Within DFT-PBEsol, hexagonal Ru₃LaSi₂ (P6/mmm) is found to have a density ρ of 8.45 g/cm3 and an electronic density of states at the Fermi level N(EF) of 0.94 per eV per atom.
Within r2SCAN+U, triclinic LiFeSO₄F₂ (P1̄) is found to have a density ρ of 2.87 g/cm3 and a decomposition energy ΔEd (compound minus competing phases) of 16 meV/atom.
cubic Ru₇Nb₉ (Pm3̄m) was studied in DFT-PBE, where its density ρ equals 9.90 g/cm3, its decomposition energy ΔEd (compound minus competing phases) equals 7 meV/atom, its E_coh equals 7.09 eV atom⁻¹ and its electronic density of states at the Fermi level N(EF) equals 1.23 per eV per atom.
Rb2PaTaSe6 (P-3m1) (no spin) was studied in r2SCAN+rVV10, where its density ρ equals 5.60 g/cm3, its E_coh equals 4.59 eV atom⁻¹ and its electronic density of states at the Fermi level N(EF) equals 0.092 per eV per atom.
tetragonal Hg₃PbBr₅ (I4/mmm) was studied in r2SCAN+rVV10, where its density ρ equals 7.31 g/cm3, its decomposition energy ΔEd (compound minus competing phases) equals 46 meV/atom and its E_coh equals 2.05 eV atom⁻¹.
When MnRbF3 (Pm-3m) is measured, the density is 4.3 g/cm³ (298 K, X-ray density). Within DFT-r2SCAN, cubic perovskite MnRbF₃ is found to have a density ρ of 4.32 g/cm3, a decomposition energy ΔEd (compound minus competing phases) of -27 meV/atom and an E_coh of 4.33 eV atom⁻¹.
tetragonal Re₂Cr₄B₃ (I4/mcm) was studied in DFT-r2SCAN, where its density ρ equals 11.10 g/cm3, its decomposition energy ΔEd (compound minus competing phases) equals 32 meV/atom, its E_coh equals 5.55 eV atom⁻¹ and its electronic density of states at the Fermi level N(EF) equals 0.69 per eV per atom.
Within DFT-PBE, tetragonal OsNb₂B₂ (P4/mbm) is found to have a density ρ of 10.96 g/cm3, a decomposition energy ΔEd (compound minus competing phases) of 33 meV/atom, an E_coh of 7.58 eV atom⁻¹ and an electronic density of states at the Fermi level N(EF) of 0.49 per eV per atom.